DFT results

Ta2B(021) surface in No. 63 by r2SCAN meta-GGA -> WF 4.22 eV
KAu5(10-10) surface in No. 191 by DFT (PBE) -> surface energy per unit area 0.62 J/m2
BaLaAl6 in P4/nmm by a learned potential, which relaxed it where DFT didn't -> volume V from ML-potential-only geometry optimization 23.50 Å³ per atom, energy of formation from structural optimisation using only a machine-learning force field -0.351 eV/atom, MLIP hull distance at the MLIP-optimized geometry 46 meV/atom
TlBiO2Cl2 in No. 51 by optB86b-vdW -> formation energy -1.05 eV/atom
HfCu4In in No. 166 by r2SCAN meta-GGA -> V/N 14.5 Å³ per atom
InOCl in No. 59 by r2SCAN+rVV10 -> net spin moment 0.00 μB/atom
GeO2-LAU at T = 194 K and p = 1 bar, pure krypton gas by VASP (PBE-TS) -> barrier to diffusion through the crystal 14.2 RT, log₁₀ of Henry's constant KH in mmol/(g·bar) 2.94
MgSnI4 in No. 156 by r2SCAN+rVV10 -> mass per unit volume 4.86 g cm⁻³, cohesive energy per atom 2.67 eV/atom
ZrBe2 in No. 191 by r2SCAN meta-GGA -> mass per unit volume 4.43 g cm⁻³, energy relative to the most stable decomposition products 23 meV/atom, cohesive energy per atom 4.62 eV/atom, N(EF) 0.56 per eV per atom; vs experiment: density = 4.429 g/cm³ (X-ray density)
Cl/Si1Ge2Si2/NC stack stretched by 1% and carrying 2.45×10¹³ holes cm⁻² by r2SCAN meta-GGA -> electric-field-induced band gap shift 127 meV
Dy2Ir3Ge5 in No. 72 by r2SCAN meta-GGA -> V/N 17.9 Å³ per atom
DyCo3B2 in No. 191, H_i center by r2SCAN meta-GGA (remark: 4f moments left out) -> single-atom hydrogen binding energy in the host -0.20 eV, effective volume of one added hydrogen atom 3.3 Å3, total magnetic moment of the cell with one extra H atom relative to the pristine cell 0.07 μB
RhCuGa2 in Cmme, (110) surface by r2SCAN meta-GGA -> surface energy per unit area 1.26 J/m2
B2 NiAl in No. 221 by DFT (PBEsol) -> formation energy -0.67 eV/atom; vs experiment: formation enthalpy = -28.1 kcal/mol (298 K)
Rb5TeCl3 in R3m by HSE06 hybrid DFT -> computed direct band gap 2.59 eV
CaSnS2 in No. 14 by r2SCAN+rVV10 -> V/N 24.1 Å³ per atom
ZrCuSiAs in P4/nmm, (112) surface by RPBE -> adsorption energy of atomic hydrogen at the GGA-RPBE level -0.38 eV, adsorption energy of atomic nitrogen at the GGA-RPBE level -0.77 eV, ΔE_H* − ΔE_N* (RPBE) 0.40 eV
CaZn(CO3)2 in No. 148 by r2SCAN meta-GGA -> formation energy -2.00 eV/atom
LaMg2Ni in Cmcm by r2SCAN meta-GGA -> mass per unit volume 4.58 g cm⁻³, energy relative to the most stable decomposition products -14 meV/atom, cohesive energy per atom 3.21 eV/atom, N(EF) 0.61 per eV per atom
PaUAs4(001) surface in No. 11 by RPBE -> adsorption energy of atomic hydrogen at the GGA-RPBE level 0.31 eV, ΔE_ads(CO) at the RPBE level -0.55 eV, relative adsorption energy Ead(H) − Ead(CO) at the RPBE level 0.86 eV
CaHPO4 in No. 4 by DFT (PBEsol) -> net spin moment 0.00 μB/atom
YScGe2 in No. 59 by r2SCAN meta-GGA -> net spin moment 0.00 μB/atom
LaZnGa in No. 187 by r2SCAN meta-GGA -> mass per unit volume 6.59 g cm⁻³, cohesive energy per atom 3.36 eV/atom, N(EF) 0.07 per eV per atom
As2O3 in No. 36 by r2SCAN+rVV10 -> STH binding energy 0.24 eV, self-trapped hole (STH) level above Ev 1.29 eV